Calculated properties

Q: What does transition-state theory on PBEsol with r²SCAN+rVV10's prefactor give for an individual Mg atom on an uncovered AlN(10-10) substrate (remark: the same calculation in r2SCAN+rVV10 missed its lab check on barriers)?
A: The single-path hopping rate in the most favorable direction at 25 °C is 3.4e+10 s⁻¹ and the single-path hopping rate in the most favorable direction at 100 °C is 8.7e+10 s⁻¹.

Q: What does ωB97M-V//ωB97X-D3(BJ) give for the gas-phase dissociative electron attachment e⁻ + AsMe2(NEt2) → AsMe(NEt2) + CH3⁻ (remark: not checked against measurements)?
A: The reaction threshold energy from thermochemistry at 0 K is 2.53 eV.

Task: estimate the TASK on r²SCAN geometries result for cubic ZnS (F-43m) doped with Cl on 1.56% of the S sites (4.0×10²⁰ cm⁻³) (periodic array of neutral dopants, at the undoped r2SCAN lattice, no spin-orbit coupling) (remark: not checked against measurements).
Answer: rigid-band Fermi level above the CBM of the pristine host at the same electron density 0.638 eV and rigid-band density of states at the Fermi level of the undoped host at the same electron concentration 1.2e+21 per eV per cm³

Task: estimate the RPBE result for a single Mn adatom at an A step (with a square microfacet) of Os(0001).
Answer: energy change on moving from the terrace to the foot of the step -0.980 eV

Q: What does r2SCAN meta-GGA give for the (100) surface of Ir3Ta in Pm-3m (L12 structure, 15.6 Å slab, relaxed in the 1×1 cell, cut between atomic planes 1.95 Å apart, with Ir and Ta outermost on one side and Ir on the other, on the side cut with Ir and Ta outermost, for the Ta atom 0.01 Å below the outermost atom)?
A: The z − z_bulk (z along the outward surface normal) is -0.07 Å, the in-plane displacement from the bulk position is 0.00 Å, the net Bader charge is 1.53 e and the shortest Ta-Ir interatomic distance is 2.696 Å.

Q: What does GGA-PBEsol give for amorphous Ta72N18O10 (melt-quenched) (remark: a learned potential made the glass)?
A: The closest O···O contact is 2.25 Å, the minimum O–N interatomic distance is 2.33 Å, the minimum O–Ta interatomic distance is 1.96 Å, the closest N···N contact is 2.55 Å, the minimum N–Ta interatomic distance is 1.97 Å and the closest Ta···Ta contact is 2.57 Å.

Q: What does B3LYP-D4/C-PCM give for the first transition state in the aqueous cleavage of the Si-O bond of Si(CH3)2(OH)-OSi(OH)3 (a cluster model of a low-k organosilicate) by HO2⁻ (keeping its O-O bond) (3 further explicit waters, etchant at 1 mol/L, associative path; at this point: Si-O forms and H transfer)?
A: The Si–O_LG distance (LG: leaving group) is 1.675 Å, the imaginary frequency magnitude is 126 cm-1, the forming Si–O bond distance is 2.441 Å and the angle between the incoming and leaving groups at the reaction center is 80 deg.

Q: What does GGA-PBEsol give for diffusion of C along the Mo(110)–β-Si3N4(0001) coincidence boundary (matched at 15:2 surface cells, rotated by 19.5°, Si3N4 strained by 3.6% and 1.5%) (remark: the same calculation in r2SCAN missed its lab check; an idealized interface; some host atoms leave their sites in the lowest form)?
A: The interstitial C energy relative to the most stable C site there is 0.00 eV.

Task: estimate the r²SCAN ΔSCF on r²SCAN+rVV10 geometries result for a C atom (in C6H5CoO; bonded to H, 2 C and Co, and to Ti of the surface) of the adsorbed product of the step CoCp(CO)2 → Co(C5H5)(CO)* + CO* on bare Ti(0001) (coverage 0.84 per nm²) (remark: not checked against measurements; the product may have lower forms).
Answer: core-level C 1s binding-energy shift (relative to C bonded to H, 2 C and Co in gaseous CoCp(CO)2, after adding the adsorbate-free surface's work function) -1.49 eV, initial-state part of the C 1s shift (relative to C bonded to H, 2 C and Co in gaseous CoCp(CO)2, after adding the adsorbate-free surface's work function) 0.89 eV and final-state (screening) part of the C 1s shift (relative to C bonded to H, 2 C and Co in gaseous CoCp(CO)2, after adding the adsorbate-free surface's work function) -2.38 eV

Task: estimate the r2SCAN meta-GGA result for a Ga atom (bonded to 4 O; 3.73 Å from the defect) at an O vacancy (charge 0; the missing O was bonded to 3 Ga; nearest metals Ga at 1.6 Å, Ga at 1.6 Å, Ga at 2.9 Å, Zn at 3.7 Å and Ga at 3.7 Å) in amorphous Ga-Zn mixed oxide with a molar Ga-to-Zn ratio of 5:1 (remark: not checked against measurements; a learned potential made the glass; with the core hole its sign may differ).
Answer: initial-state Ga 1s binding energy relative to the average for gallium in the defect-free film -0.31 eV and ΔE_B(Ga 1s, initial state) with respect to the same site in the defect-free cell -0.34 eV

Task: estimate the HSE06 on r²SCAN geometries result for an O atom (bonded to 4 In at 2.16 to 2.36 Å) in amorphous In-Zn mixed oxide with a molar In-to-Zn ratio of 2:1 (defect-free, quenched sample 6) (remark: such values missed their lab check; a learned potential made the glass).
Answer: ¹⁷O quadrupole coupling C_Q (eQV_zz/h) -2.19 MHz

Task: estimate the PBEsol ΔSCF on r²SCAN+rVV10 geometries result for a C atom (bonded to N and 3 C; one of 2 alike) of intact adsorbed SiH2(NHtBu)2 on adsorbate-free Ru (0001) facet (coverage 0.63 per nm²) (remark: its lab check passed, but had no case like this; at best metastable, as a reacted form is lower).
Answer: C 1s BE (vs. E_F, one-point calibration to experiment) 285.79 eV